VSe5 in No. 63 | r2SCAN+rVV10 (remark: doubtful: it includes the strain energy of another functional's geometry) | ΔEf: -0.42 eV atom⁻¹
Ru2ZnAl3 in No. 123, silver-on-zinc substitution, site fraction 1/4 | HSE06 hybrid DFT | substitutional energy: 0.19 eV
MnFe3Co in No. 44, (0 1 0) face, 7.0 Å thick layer | GGA-PBEsol (remark: doubtful) | magnetization M: 1.36 μB/atom
MnCr3Ga2 in No. 38 | MACE-MPA-0 (machine-learned potential) | Hill-averaged shear modulus GH: 94.70 GPa | Hill-averaged Young's modulus: 228.1 GPa | frequency of the highest optical mode at Γ in the computed cell: 257.1 cm^-1 | mixing enthalpy with respect to I4/mmm Mn2Ga and I4/mmm Cr2Ga: -11.89 meV atom⁻¹ | VRH Poisson's ratio: 0.204 | speed of sound (longitudinal, polycrystalline): 5.824 km/s
Ta5W4Pd in P4/mmm | MS-B86bl | mean density of states in a window of roughly ±0.4 eV centred on EF: 0.752 states/eV per atom
CoRuP2 in No. 11, neutral phosphorus-on-cobalt antisite, relative to the pure elements, supercell of 32 atoms | GGA-PBEsol | formation energy: 2.84 eV
Cu2SiS3 in Cmc21, Bi substituting for Si, 1 in 6 | SevenNet-l3i5+D3(BJ) (machine-learned potential) | substitutional energy: 1.88 eV
Ta2Si in No. 62, ruthenium-on-tantalum substitution (10-fold site), site fraction 1/16 | rev-vdW-DF2 | mean density of states in a window of roughly ±0.4 eV centred on EF: 0.494 states/eV per atom
Cs2OsO2Cl4 in No. 139 | GGA-PBEsol | directionally averaged hole effective mass (harmonic mean): 2.612 mₑ
Sr2ZnNBi in No. 11, (0 1 0) face, 6.3 Å thick layer | HSE06 hybrid DFT | avg. NN distance rNN: 2.295 Å | film thickness t from the outermost nuclear positions: 5.360 Å | shortest nearest-neighbor distance: 1.823 Å
Zn2Ga in I4/mmm | optPBE-vdW | mean density of states in a window of roughly ±0.4 eV centred on EF: 0.268 states/eV per atom
LiAlSi in No. 216, neutral silicon-on-aluminum antisite, relative to the pure elements, supercell of 48 atoms | r2SCAN meta-GGA | formation energy: 1.36 eV